First-principles data

MACE-MPA-0 (machine-learned potential) run on ZnTiO3 (R-3), R-3 order with 38% unlike pairs finished: formation energy = -2.51 eV per atom
HSE06 run on Pt2Ni2AgRu3 (I4mm) finished: formation energy = 0.34 eV per atom
r2SCAN run on Ru5NiSi6 (C2/m) (remark: doubtful: it includes the strain energy of another functional's geometry) finished: formation energy = -0.52 eV per atom
SevenNet-0 (machine-learned potential) run on Ti3Nb3Ge2Si (P-62m) finished: formation energy = -0.62 eV per atom
MACE-MPA-0 (machine-learned potential) run on Ti3Cr2 (R-3m) finished: formation energy = 0.00 eV per atom
PET-MAD-S 1.6 (machine-learned potential) run on SnSe (R-3m) (remark: doubtful: it includes the strain energy of another functional's geometry) finished: formation energy = -0.41 eV per atom [observed: SnSe (Pnma): formation enthalpy -21.7 kcal/mol (298 K, hot-zone calorimetry)]
r2SCAN run on La4ZnAg2In (R-3m) finished: formation energy = -0.38 eV per atom
MS-PBEl run on Hf2MoC2N (Imm2) (remark: doubtful: it includes the strain energy of another functional's geometry) finished: formation energy = -0.83 eV per atom
mBEEF run on MgScS2 (R-3m) finished: formation energy = -1.71 eV per atom
PET-OMat-S (machine-learned potential) run on YCdAl (P63/mmc) finished: formation energy = -0.39 eV per atom
SOGGA11 run on Ni3Au3Ga2 (Pmmm) finished: formation energy = -0.22 eV per atom
PET-OMat-S (machine-learned potential) run on Ti2CrIr2NiIn2 (P-4m2) finished: formation energy = -0.34 eV per atom